{"compound": "anatase titanium(IV) oxide", "space_group": "I41/amd, #141", "system": "under 6 GPa pressure", "method": "GFN1-xTB (tight binding)", "ΔH relative to the CaF₂-type structure [meV/atom]": -259.8}